Simulation summary

The reaction Hf-N + H2 → Hf-H + H-N of one molecule with one Hf-N bond in Hf2Si2O5N2 (amorphous) (at one 2.05 Å bond picked for a low transition state, with the attacked Hf bonded to 4 O and 1 N, and the leaving N to 1 Si and 2 Hf at angles of 99° and 122° to the bond) was studied in r²SCAN+rVV10 (remark: a learned potential made the glass; the attacked bond doesn't fully break), where its ZPE of the transition state minus that of the free gas and the empty glass equals 0.15 eV.